DFT results

Ca₂Ge₄IrRh [Amm2, #38], Zn_{Ge} defect (next to 1 Ge, 2 Ir and 1 Rh), substituted fraction x = 1/16 by r²SCAN => density of states within about 0.4 eV of the Fermi level 0.384 states/eV per atom
La2NTe [P4/nmm] by r²SCAN => density of states within about 0.2 eV of the Fermi level 0.462 states/eV per atom
SScTe [Cmcm, #63], Br_{Te} defect, substituted fraction x = 1/12 by r²SCAN => density of states within about 0.4 eV of the Fermi level 0.289 states/eV per atom
S₅Se₅Sn₄V [P3m1, #156], neutral Liᵢ defect, calculated in a cell of 45 atoms by r2SCAN+D3(BJ) (remark: doubtful: the cells may differ in a second way, such as a distortion that only some of them made, so their differences needn't come from the stated change) => net spin moment of the cell 3.452 μB, largest spin moment on one atom 1.761 μB
pyrite-type palladium diselenide, Bi_{Pd} defect, substituted fraction x = 1/8 by PET-MAD-S 1.6 (machine-learned potential) => substitution energy 0.81 eV
GaN₅Sc₄ [Immm, #71] by HSE => calculated smallest direct gap 1.904 eV
AsNaRb₂ [P6₃/mmc, #194] by r²SCAN => formation energy -0.47 eV/atom
Hf₃Te₂ [I4/mmm, #139], 2D slab, number of layers: 2 by r2SCAN+D3(BJ) => cleavage energy 0.57 J/m2
CuMgNiSc(110) surface [F-43m, #216], 6.6 Å thin film by HSEsol => calculated band gap 0.00 eV
B5N4P [I-4], (100) surface, 9.0 Å film by HSE => mean distance to the nearest neighbour 1.548 Å, distance between the film's outermost nuclei 8.200 Å, shortest distance between two atoms 1.381 Å
BiGaHRb [P3m1, #156] by GGA-PBEsol => elastic constant C33 25.11 GPa, elastic constant C44 12.37 GPa, Poisson's ratio (Hill average) 0.254
AlCo₂Zr₂(100) surface [P4/mbm, #127], 10.3 Å thin film by HSE => work function 3.47 eV
Hf₂Se₄Te₂Ti [Cm, #8] by r2SCAN+D3(BJ) => volume 26.2 Å³/atom
Ca3Mg7In4 [P-1] by TM => density of states within about 0.4 eV of the Fermi level 0.478 states/eV per atom
CoFeNi₄Pt₄ [P4mm, #99] by HSE => density of states within about 0.2 eV of the Fermi level 0.364 states/eV per atom, spin polarisation near the Fermi level -40.14 %, largest spin moment on one atom 3.388 μB
Mo₃Se₄Te₄V [P1, #1], neutral v_{Te} defect (site 3 of 4), calculated in a cell of 24 atoms by PBEsol+DMFT => largest lasting moment of a d shell in the paramagnet 0.454 μB, largest instantaneous moment of a d shell 1.894 μB